First-principles data

| Compound | Space group | Case | Theory | Remark | Specific surface energy [J/m2] |
|---|---|---|---|---|---|
| N₄NbZr₃ (112̄0) surface | R3̄m, no. 166 | 4.8 Å thick layer | HSE06 | doubtful: it includes the strain energy of another functional's geometry | 2.80 |
| FePd₄Pt₄ (100) surface | I4/mmm, no. 139 | 8.2 Å thick layer | r2SCAN | - | 2.07 |
| KCrO₂ (potassium chromite) | P6₃/mmc, no. 194 | (112̄0) facet, 7.6 Å thick layer | r2SCAN | not the ground state | 1.21 |
| BaZn₂ (110) surface | Imma, no. 74 | 6.3 Å thick layer | PBEsol | - | 0.73 |
| AuMoV₂ (110) surface | P4/mmm, no. 123 | 11.0 Å thick layer | vdW-DF3-opt1 | doubtful: it includes the strain energy of another functional's geometry | 2.28 |
| Fe₇Ir (100) surface | I4/mmm, no. 139 | 6.0 Å thick layer | r2SCAN | - | 2.54 |
| AgPt (101̄0) surface | P3̄m1, no. 164 | 9.6 Å thick layer | LDA | doubtful: it includes the strain energy of another functional's geometry | 1.69 |
| Co₂Ga₅La (100) surface | Immm, no. 71 | 9.9 Å thick layer | r²SCAN+rVV10 | - | 1.60 |
| BaCd₂Cs₂O₄ (010) surface | C2/m, no. 12 | 7.9 Å thick layer | r2SCAN | - | 0.47 |
| AlCu₂LaMg (100) surface | I4̄m2, no. 119 | 4.1 Å thick layer | PBEsol | - | 1.17 |
| Au₂Ba₂Sn (010) surface | Immm, no. 71 | 9.6 Å thick layer | SevenNet-l3i5 (machine-learned potential) | - | 0.27 |
| Mg5Rh4Ga2 | P-1 | (001) surface, 14.9 Å film | r2SCAN | - | 1.69 |